We ran transition-state theory on optB88-vdW//r²SCAN+rVV10 (no better than guessing on published processes) on the initial uptake of MoO2Cl2 after the inhibitor ethanethiol (100 Pa; a full layer wherever it stays) on bare TiN(100) versus amorphous Al2O3 with 7.2 OH per nm² (precursor at 10 Pa) (remark: r2SCAN+rVV10 missed its lab check on sticking probabilities; first steps on ideal surfaces, not a film's selectivity; one patch of a glass that a learned potential made; the limits are for a further step that takes 1 s or no time; the slab has a lower form; this approach missed its lab check on selectivity; uptake on TiN(100) is rough) and found that its lower end of the estimated range of log10 of the TiN(100) versus Al2O3 uptake-rate ratio at 250 °C is -0.2 and its upper limit of the base-10 logarithm of the uptake rate on TiN(100) relative to Al2O3 at 250 °C is 10.9.